DFT results

We ran HISS+SOC on a (010)-oriented surface of monoclinic ScCa$_{2}$SbO$_{6}$ (space group P2$_{1}$/c) (8.5 Å thick film) and found that its electron affinity is 3.03 eV.
We ran r2SCAN+D3(BJ) on an atomically thin sheet of monoclinic HfSSe (space group C2/m) (3L) and found that its electron affinity is 5.12 eV.
When a (010)-oriented surface of monoclinic Sn$_{6}$S$_{2}$SeTe$_{3}$ (space group C2/m) (12.9 Å thick film) is calculated with DFT (r2SCAN), the electron affinity is 3.76 eV.
When a (010)-oriented surface of monoclinic Cd$_{2}$CaCs$_{2}$S$_{4}$ (space group C2/m) (4.2 Å thick film) is calculated with MS1, the electron affinity is 2.22 eV.
When a (010)-oriented surface of orthorhombic ZnSnO$_{3}$ (zinc metastannate) (space group Pnc2) (7.8 Å thick film) is calculated with hybrid DFT (HSE06), the electron affinity is 4.11 eV.
When a (010)-oriented surface of monoclinic Cu$_{2}$SiSe$_{3}$ (space group Cc) (11.6 Å thick film) is calculated with DFT (PBEsol), the electron affinity is 4.89 eV.
When a (100)-oriented surface of tetragonal AgEuSeF (space group P4/nmm) (10.2 Å thick film) is calculated with hybrid DFT (HSE06) (remark: doubtful), the electron affinity is 2.82 eV.
When a (11-20)-oriented surface of hexagonal SrHOCl (space group P6$_{3}$mc) (10.3 Å thick film) is calculated with r2SCAN+D4, the electron affinity is 1.19 eV.
We ran DFT (r2SCAN) on a (001)-oriented surface of monoclinic GaLiSi$_{2}$O$_{6}$ (space group C2/c) (5.0 Å thick film) and found that its electron affinity is 4.00 eV.
We ran DFT (r2SCAN) on the (10-11) surface of CaBe2P2 (space group P-3m1) (8.7 Å film) and found that its electron affinity is 2.61 eV.
We ran r2SCAN+D3(BJ) on an atomically thin sheet of triclinic YPSe$_{4}$ (space group P-1) (2L) and found that its electron affinity is 4.52 eV.
When a (001)-oriented surface of monoclinic MoSi$_{2}$O$_{6}$ (space group C2/c) (9.7 Å thick film) is calculated with DFT (r2SCAN), the electron affinity is 6.79 eV.